Simulation summary

Ag2Cu2TiS4 (I-42m, #121), point defect Se_S, 1/16 substitution by HISS => calculated widest gap near the Fermi level 2.739 eV, calculated gap between filled and empty levels 2.739 eV
InAl5P2As4 (P1), neutral In-on-Al antisite (site 4 of 5), 24-atom cell by MS0 => calculated widest gap near the Fermi level 2.099 eV, calculated gap between filled and empty levels 2.099 eV